Computed values

ZnBe3Se4 in R3m by r²SCAN -> lattice thermal conductivity along a at 300 K by the Boltzmann equation in r2SCAN 31.80 W/(m K), lattice thermal conductivity along b at 300 K by the Boltzmann equation in r2SCAN 31.80 W/(m K), lattice thermal conductivity along c at 300 K by the Boltzmann equation in r2SCAN 18.05 W/(m K), free path beyond which half of the heat is carried at 300 K by the Boltzmann equation in r2SCAN 99.5 nm, mean lattice thermal conductivity with one isotope of each element at 300 K by the Boltzmann equation in r2SCAN 32.14 W/(m K), share of the heat-carrying phonons' scattering that is by four-phonon collisions at 300 K by the Boltzmann equation in r2SCAN 9.0 %
CaGd2O4 in Fd-3m by r²SCAN (remark: without scattering by spins) -> lattice thermal conductivity along a at 300 K by the Boltzmann equation in r2SCAN 12.12 W/(m K), lattice thermal conductivity along b at 300 K by the Boltzmann equation in r2SCAN 12.12 W/(m K), lattice thermal conductivity along c at 300 K by the Boltzmann equation in r2SCAN 12.12 W/(m K), mean lattice thermal conductivity with one isotope of each element at 300 K by the Boltzmann equation in r2SCAN 12.29 W/(m K), lattice thermal conductivity in its best direction at 300 K by the Boltzmann equation in r2SCAN 12.12 W/(m K)
K2Mg2O3 in P21/c by r²SCAN -> lattice thermal conductivity along a at 300 K by the Boltzmann equation in r2SCAN 6.31 W/(m K), lattice thermal conductivity along b at 300 K by the Boltzmann equation in r2SCAN 5.00 W/(m K), lattice thermal conductivity along c at 300 K by the Boltzmann equation in r2SCAN 4.98 W/(m K), free path beyond which half of the heat is carried at 300 K by the Boltzmann equation in r2SCAN 23.9 nm, mean lattice thermal conductivity with one isotope of each element at 300 K by the Boltzmann equation in r2SCAN 5.50 W/(m K), share of the heat-carrying phonons' scattering that is by four-phonon collisions at 300 K by the Boltzmann equation in r2SCAN 9.3 %
LaZnPO in P4/nmm by r²SCAN -> lattice thermal conductivity along a at 300 K by the Boltzmann equation in r2SCAN 10.03 W/(m K), lattice thermal conductivity along b at 300 K by the Boltzmann equation in r2SCAN 10.03 W/(m K), lattice thermal conductivity along c at 300 K by the Boltzmann equation in r2SCAN 3.74 W/(m K), free path beyond which half of the heat is carried at 300 K by the Boltzmann equation in r2SCAN 30.5 nm, mean lattice thermal conductivity with one isotope of each element at 300 K by the Boltzmann equation in r2SCAN 8.04 W/(m K), share of the heat-carrying phonons' scattering that is by four-phonon collisions at 300 K by the Boltzmann equation in r2SCAN 7.0 %
defect chalcopyrite ZnAl2Te4 by r²SCAN -> lattice thermal conductivity along a at 300 K by the Boltzmann equation in r2SCAN 6.00 W/(m K), lattice thermal conductivity along b at 300 K by the Boltzmann equation in r2SCAN 6.00 W/(m K), lattice thermal conductivity along c at 300 K by the Boltzmann equation in r2SCAN 6.56 W/(m K), free path beyond which half of the heat is carried at 300 K by the Boltzmann equation in r2SCAN 99.7 nm, mean lattice thermal conductivity with one isotope of each element at 300 K by the Boltzmann equation in r2SCAN 6.39 W/(m K), share of the heat-carrying phonons' scattering that is by four-phonon collisions at 300 K by the Boltzmann equation in r2SCAN 8.1 %
BaAg2SnS4 in I222 by r2SCAN+rVV10 -> lattice thermal conductivity along a at 300 K by the Boltzmann equation in r2SCAN 1.02 W/(m K), lattice thermal conductivity along b at 300 K by the Boltzmann equation in r2SCAN 0.68 W/(m K), lattice thermal conductivity along c at 300 K by the Boltzmann equation in r2SCAN 0.78 W/(m K), free path beyond which half of the heat is carried at 300 K by the Boltzmann equation in r2SCAN 24.2 nm, mean lattice thermal conductivity with one isotope of each element at 300 K by the Boltzmann equation in r2SCAN 0.83 W/(m K), share of the heat-carrying phonons' scattering that is by four-phonon collisions at 300 K by the Boltzmann equation in r2SCAN 20.8 %
chalcopyrite BeSiAs2 by r²SCAN -> lattice thermal conductivity along a at 300 K by the Boltzmann equation in r2SCAN 122.68 W/(m K), lattice thermal conductivity along b at 300 K by the Boltzmann equation in r2SCAN 122.68 W/(m K), lattice thermal conductivity along c at 300 K by the Boltzmann equation in r2SCAN 124.49 W/(m K), free path beyond which half of the heat is carried at 300 K by the Boltzmann equation in r2SCAN 382.0 nm, mean lattice thermal conductivity with one isotope of each element at 300 K by the Boltzmann equation in r2SCAN 124.46 W/(m K), share of the heat-carrying phonons' scattering that is by four-phonon collisions at 300 K by the Boltzmann equation in r2SCAN 14.1 %
SrCaO2 in P4/mmm by r²SCAN -> lattice thermal conductivity along a at 300 K by the Boltzmann equation in r2SCAN 7.06 W/(m K), lattice thermal conductivity along b at 300 K by the Boltzmann equation in r2SCAN 7.06 W/(m K), lattice thermal conductivity along c at 300 K by the Boltzmann equation in r2SCAN 6.28 W/(m K), free path beyond which half of the heat is carried at 300 K by the Boltzmann equation in r2SCAN 31.6 nm, mean lattice thermal conductivity with one isotope of each element at 300 K by the Boltzmann equation in r2SCAN 6.83 W/(m K), share of the heat-carrying phonons' scattering that is by four-phonon collisions at 300 K by the Boltzmann equation in r2SCAN 15.9 %
Na2PdS2 in Cmc21 by r2SCAN+rVV10 -> lattice thermal conductivity along a at 300 K by the Boltzmann equation in r2SCAN 6.04 W/(m K), lattice thermal conductivity along b at 300 K by the Boltzmann equation in r2SCAN 1.32 W/(m K), lattice thermal conductivity along c at 300 K by the Boltzmann equation in r2SCAN 1.24 W/(m K), free path beyond which half of the heat is carried at 300 K by the Boltzmann equation in r2SCAN 10.3 nm, mean lattice thermal conductivity with one isotope of each element at 300 K by the Boltzmann equation in r2SCAN 2.89 W/(m K), share of the heat-carrying phonons' scattering that is by four-phonon collisions at 300 K by the Boltzmann equation in r2SCAN 14.0 %
BiTaO4 in Pnna by r2SCAN+rVV10 -> lattice thermal conductivity along a at 300 K by the Boltzmann equation in r2SCAN 4.03 W/(m K), lattice thermal conductivity along b at 300 K by the Boltzmann equation in r2SCAN 2.78 W/(m K), lattice thermal conductivity along c at 300 K by the Boltzmann equation in r2SCAN 2.67 W/(m K), free path beyond which half of the heat is carried at 300 K by the Boltzmann equation in r2SCAN 7.2 nm, mean lattice thermal conductivity with one isotope of each element at 300 K by the Boltzmann equation in r2SCAN 3.17 W/(m K), share of the heat-carrying phonons' scattering that is by four-phonon collisions at 300 K by the Boltzmann equation in r2SCAN 12.2 %
NaCl-type GaN by r²SCAN -> lattice thermal conductivity along a at 300 K by the Boltzmann equation in r2SCAN 10.82 W/(m K), lattice thermal conductivity along b at 300 K by the Boltzmann equation in r2SCAN 10.82 W/(m K), lattice thermal conductivity along c at 300 K by the Boltzmann equation in r2SCAN 10.82 W/(m K), free path beyond which half of the heat is carried at 300 K by the Boltzmann equation in r2SCAN 21.2 nm, mean lattice thermal conductivity with one isotope of each element at 300 K by the Boltzmann equation in r2SCAN 10.87 W/(m K), share of the heat-carrying phonons' scattering that is by four-phonon collisions at 300 K by the Boltzmann equation in r2SCAN 10.5 %; vs experimental value: GaN (P63mc): thermal conductivity 2 W/(cm K) (single crystal, 1e+18 carriers per cm³, in the basal plane, 298 K, n-type, laser flash), thermal conductivity 200 W/(m K) (along c)
Be2SnGeSb4 in I-4 by r²SCAN -> lattice thermal conductivity along a at 300 K by the Boltzmann equation in r2SCAN 23.28 W/(m K), lattice thermal conductivity along b at 300 K by the Boltzmann equation in r2SCAN 23.28 W/(m K), lattice thermal conductivity along c at 300 K by the Boltzmann equation in r2SCAN 21.34 W/(m K), free path beyond which half of the heat is carried at 300 K by the Boltzmann equation in r2SCAN 430.6 nm, mean lattice thermal conductivity with one isotope of each element at 300 K by the Boltzmann equation in r2SCAN 23.37 W/(m K), share of the heat-carrying phonons' scattering that is by four-phonon collisions at 300 K by the Boltzmann equation in r2SCAN 6.7 %
Sm2(CN2)3 in R-3c by r²SCAN -> lattice thermal conductivity along a at 300 K by the Boltzmann equation in r2SCAN 1.48 W/(m K), lattice thermal conductivity along b at 300 K by the Boltzmann equation in r2SCAN 1.48 W/(m K), lattice thermal conductivity along c at 300 K by the Boltzmann equation in r2SCAN 2.75 W/(m K), free path beyond which half of the heat is carried at 300 K by the Boltzmann equation in r2SCAN 11.9 nm, mean lattice thermal conductivity with one isotope of each element at 300 K by the Boltzmann equation in r2SCAN 1.91 W/(m K), share of the heat-carrying phonons' scattering that is by four-phonon collisions at 300 K by the Boltzmann equation in r2SCAN 43.6 %
BaAl2O(BO3)2 in R32 by r²SCAN -> lattice thermal conductivity along a at 300 K by the Boltzmann equation in r2SCAN 1.68 W/(m K), lattice thermal conductivity along b at 300 K by the Boltzmann equation in r2SCAN 1.68 W/(m K), lattice thermal conductivity along c at 300 K by the Boltzmann equation in r2SCAN 0.92 W/(m K), free path beyond which half of the heat is carried at 300 K by the Boltzmann equation in r2SCAN 1.2 nm, mean lattice thermal conductivity with one isotope of each element at 300 K by the Boltzmann equation in r2SCAN 1.43 W/(m K), share of the heat-carrying phonons' scattering that is by four-phonon collisions at 300 K by the Boltzmann equation in r2SCAN 44.2 %
CuZn2AlS4 in I-42m by r²SCAN -> lattice thermal conductivity along a at 300 K by the Boltzmann equation in r2SCAN 12.13 W/(m K), lattice thermal conductivity along b at 300 K by the Boltzmann equation in r2SCAN 12.13 W/(m K), lattice thermal conductivity along c at 300 K by the Boltzmann equation in r2SCAN 12.28 W/(m K), free path beyond which half of the heat is carried at 300 K by the Boltzmann equation in r2SCAN 270.4 nm, mean lattice thermal conductivity with one isotope of each element at 300 K by the Boltzmann equation in r2SCAN 12.33 W/(m K), share of the heat-carrying phonons' scattering that is by four-phonon collisions at 300 K by the Boltzmann equation in r2SCAN 13.8 %
La4PtSe3 in Cmmm by r2SCAN+rVV10 (remark: without scattering by electrons; metallic, and in good metals electrons carry most of the heat; the lattice part leaves out scattering by electrons, so may be too high) -> lattice thermal conductivity along a at 300 K by the Boltzmann equation in r2SCAN 8.12 W/(m K), lattice thermal conductivity along b at 300 K by the Boltzmann equation in r2SCAN 7.89 W/(m K), lattice thermal conductivity along c at 300 K by the Boltzmann equation in r2SCAN 9.62 W/(m K), mean lattice thermal conductivity with one isotope of each element at 300 K by the Boltzmann equation in r2SCAN 8.68 W/(m K), lattice thermal conductivity in its best direction at 300 K by the Boltzmann equation in r2SCAN 9.62 W/(m K)